Calculated properties

Q: What does r2SCAN+rVV10 give for triclinic CsSbTeSe₃ [P-1, #2] (temperature: 300)?
A: The lattice thermal conductivity κ_L in the c direction at 300 K from the phonon BTE with the r2SCAN functional is 0.39 W m-1 K-1.

Task: estimate the r2SCAN+rVV10 result for tetragonal GaBeCdCuTe₄ [I-4, #82] (temperature: 300).
Answer: lattice thermal conductivity κ_L in the c direction at 300 K from the phonon BTE with the r2SCAN functional 6.65 W m-1 K-1

Task: estimate the r²SCAN result for tetragonal GaCu₂BSe₄ [I-4, #82] (temperature: 300).
Answer: lattice thermal conductivity κ_L in the c direction at 300 K from the phonon BTE with the r2SCAN functional 5.94 W m-1 K-1

Task: estimate the r²SCAN result for orthorhombic TiCs₄SiAs₄ [I222, #23] (temperature: 300).
Answer: lattice thermal conductivity κ_L in the c direction at 300 K from the phonon BTE with the r2SCAN functional 1.32 W m-1 K-1

Q: What does r²SCAN give for tetragonal Al₂CdGeP₄ [I-42m, #121] (temperature: 300)?
A: The lattice thermal conductivity κ_L in the c direction at 300 K from the phonon BTE with the r2SCAN functional is 18.67 W m-1 K-1.

Q: What does r²SCAN give for cubic WYBaRbO₆ [F-43m, #216] (temperature: 300)?
A: The lattice thermal conductivity κ_L in the c direction at 300 K from the phonon BTE with the r2SCAN functional is 3.37 W m-1 K-1.

Task: estimate the r²SCAN result for tetragonal SnAl₂BeAs₄ [I-42m, #121] (temperature: 300).
Answer: lattice thermal conductivity κ_L in the c direction at 300 K from the phonon BTE with the r2SCAN functional 32.44 W m-1 K-1

Task: estimate the r2SCAN+rVV10 result for ZnAl2SnAs4 [I-4] (temperature: 300).
Answer: lattice thermal conductivity κ_L in the c direction at 300 K from the phonon BTE with the r2SCAN functional 20.12 W m-1 K-1